MACE-MPA-0 (machine-learned potential) gives In4NAs3 in Amm2 a volume of 25.6 Å³ per atom.

r2SCAN+rVV10 gives TiPtS3Te in P3m1 a volume of 21.5 Å³ per atom.

DFT-r2SCAN gives Pb4SSe2Te in P4/mmm (-1% biaxial strain in the (001) plane) a minimum optical phonon frequency ω_min at the Γ point (imaginary modes negative) of -57.40 1/cm.

PET-MAD-S 1.6 (machine-learned potential) gives Rb2ZrI6 in Fm-3m an aggregate compressional wave velocity V_P of 1.863 km s⁻¹, a shear sound speed (polycrystalline) of 0.863 km s⁻¹ and a θ_D^el of 82.24 K.